Compound	Symmetry	System	Method	Remark	Lowest resonant phonon-scattering frequency, sharp or broad, from the scattering phase shifts [THz]
gallium antimonide (GaSb)	-	Hf atom occupying a Ga lattice site, charge state +1	PBEsol (partly with r²SCAN force constants) + T-matrix	not checked against measurements; the defect's scattering is probably a little low; a charged defect's resonance can depend on the cell's size; the host's gap nearly or wholly closes in this functional	1.2
4H-SiC	P63mc	Mo on Si's site, 4H polytype, quasi-cubic (k) Si site, charge +2	PBEsol (partly with r²SCAN force constants) + T-matrix	not checked against measurements; the defect's scattering is probably a little low; a charged defect's resonance can depend on the cell's size; from a small supercell, whose images affect the defect strongly	4.5
zinc blende boron nitride	-	Ru atom occupying a B lattice site, charge state +1	r²SCAN + T-matrix	not checked against measurements; the defect's scattering is probably a little low; a charged defect's resonance can depend on the cell's size	5.2
indium gallium zinc oxide (ZnInGaO<sub>4</sub>)	R3m, rhombohedral	Pb atom occupying a Zn lattice site, ordered host, defect in charge state +2	r²SCAN + T-matrix	not checked against measurements; the defect's scattering is probably a little low; a charged defect's resonance can depend on the cell's size; the real, disordered material conducts heat much less well	2.1
indium arsenide (InAs)	-	Sn atom occupying an As lattice site, +1 charge state with 2 unpaired e⁻	PBEsol (partly with r²SCAN force constants) + T-matrix	not checked against measurements; the defect's scattering is probably a little low; a charged defect's resonance can depend on the cell's size; leaves out scattering by the defect's spin or reorientation; rough, as its electronic state depends on the k-points; the host's gap nearly or wholly closes in this functional	1.2
silicon (Si)	-	substitutional Sn dopant, charge state q = 0	HSE06 (partly with r²SCAN force constants) + T-matrix	not checked against measurements	2.7
wurtzite InN	P63mc	C on N's site, neutral, 1 unpaired electron	r²SCAN + T-matrix	not checked against measurements; leaves out scattering by the defect's spin or reorientation; rough, as its electronic state depends on the k-points; sensitive to a small gap between the defect's levels	5.4
wurtzite beryllium oxide	P6<sub>3</sub>mc, hexagonal	N atom occupying an O lattice site, charge state -1	r²SCAN + T-matrix	not checked against measurements; the defect's scattering is probably a little low; a charged defect's resonance can depend on the cell's size; the change in the bonds probably reaches beyond the atoms calculated	17
aluminum nitride (AlN)	-	H interstitial defect, charge state +1	HSE06 (partly with r²SCAN force constants) + T-matrix	not checked against measurements; the defect's scattering is probably a little low; a charged defect's resonance can depend on the cell's size; rough, as an atom is too loosely held to be harmonic	3.4
gallium nitride (GaN)	-	Fe interstitial defect, +1 charge state with 3 unpaired e⁻	HSE06 (partly with r²SCAN force constants) + T-matrix	not checked against measurements; the defect's scattering is probably a little low; a charged defect's resonance can depend on the cell's size; leaves out scattering by the defect's spin or reorientation	3.7
α-Al2O3	R-3c	Fe on Al's site, neutral, 5 unpaired electrons	r²SCAN + T-matrix	not checked against measurements; leaves out scattering by the defect's spin or reorientation	6.3
diamond (carbon)	-	substitutional I dopant, q = +2, 1 unpaired spin	HSE06 (partly with r²SCAN force constants) + T-matrix	not checked against measurements; leaves out scattering by the defect's spin or reorientation; from a small supercell, whose images affect the defect strongly	4.6